First-principles data

According to PBEsol, half-Heusler RhTiSb has a static dielectric constant κ of 27.0.
At the PBEsol level, YInN2 (I41/amd) (remark: doubtful: two programs disagree under PBEsol) shows a static dielectric constant κ of 49.2.
According to PBEsol, AlCdZnNaSe3S (P1, no. 1) has a static dielectric constant κ of 9.1.
At the r2SCAN level, Hf3Sr2S8 (C2/m, no. 12) (at p = 6 GPa) shows a static dielectric constant κ of 16.1.
At the r2SCAN level, ScFr3F6 (I4/m, no. 87) shows a static dielectric constant κ of 9.3.
At the PBEsol level, SnGeSi2O8 (C2/m) shows a static dielectric constant κ of 13.2.
At the PBEsol level, MgCd3SeTe3 (Cm) (remark: doubtful) shows a static dielectric constant κ of 10.5.
At the r2SCAN level, CdZn3Be2Se3STe2 (P1, no. 1) shows a static dielectric constant κ of 9.8.
At the PBEsol level, LuOH (R-3m) shows a static dielectric constant κ of 15.0.
At the r2SCAN level, RhGaF6 (R-3, no. 148) shows a static dielectric constant κ of 5.5.
At the PBEsol level, V2BiScO8 (I-4m2, no. 119) shows a static dielectric constant κ of 23.4.
At the r2SCAN+D4 level, MgNa2KH5 (Immm, no. 71) shows a static dielectric constant κ of 8.6.
According to PBEsol, ThTeF2 (Pmmn, no. 59) (remark: doubtful) has a static dielectric constant κ of 22.3.
According to PBEsol, CdHfO3 (Cmcm) has a static dielectric constant κ of 31.5.
At the r2SCAN level, Fr6Te2SeS (P3) shows a static dielectric constant κ of 7.9.
As measured, V2O5 (Pmmn) has a static permittivity of 14. According to PBEsol, alpha-V2O5 (Pmmn, no. 59) (remark: doubtful: two programs disagree under PBEsol) has a static dielectric constant κ of 17.3.